First-principles data

GFN1-xTB (tight binding) predicts that AlB$_3$N$_4$ (space group Pmm2, orthorhombic) (pressure: 0.5 GPa) has an atomic volume of 11.0 A^3/atom.

PET-MAD-S 1.6 (machine-learned potential) gives YSc2Ga3N6 (space group P3m1) an atomic volume of 10.8 A^3/atom.